Computed values

- wurtzite GaN, Ga-site Sn paired with F in an interstitial position (Sn_Ga–F_i), charge +1, spin 1/2, about C1 symmetry, nucleus: Ga with 4 N at 1.89 to 1.95 Å, 1.89 Å from the atom with the most spin: DD-PBE0 on HSE06 geometries ⁶⁹Ga quadrupolar coupling constant C_Q 18.6 MHz, spin-up minus spin-down electron count in the atom's Voronoi cell -0.003 electrons
- beta-Ga2O3 in C2/m, Ca on Ga's site next to In on Ga's site, charge +1, spin 1, on the Ga site with 6 O at a mean 2.00 Å and the Ga site with 6 O at a mean 2.00 Å, about C1 symmetry, nucleus: Ga with 4 O at 1.80 to 1.91 Å, 1.91 Å from the atom with the most spin: DD-PBE0 on HSE06 geometries ⁶⁹Ga quadrupolar coupling constant C_Q 35.8 MHz, spin-up minus spin-down electron count in the atom's Voronoi cell -0.005 electrons